compound, space group, case, method, result
BiScBa2O6, #225, "Sn substitutional on Bi (SnBi), 1/4 substitution", DFT-r2SCAN, lattice constant a 8.368 Å; mean distance from the doped site to its 6 nearest neighbours 2.079 Å; change in volume per atom -0.545 %
LaScTl2Se4, P2/m, "Zn substituting for Tl (site 2 of 2), 1 in 8", DFT-r2SCAN, lattice constant a 7.246 Å; lattice constant b 4.174 Å; lattice constant c 8.075 Å; mean distance from the doped site to its 6 nearest neighbours 3.173 Å; change in volume per atom -0.537 %